DFT results

crystal & space group & method & volume [Å³/atom] \\
\hline
In4TeSe3 & R-3m & r2SCAN+rVV10 & 31.3 \\
Ni9Al2O12 & C2/m & r2SCAN+U & 9.2 \\
Fe7Co11 & P4/mmm & r2SCAN & 11.3 \\
Ni4Zn3Ge & Im-3m & r2SCAN & 11.7 \\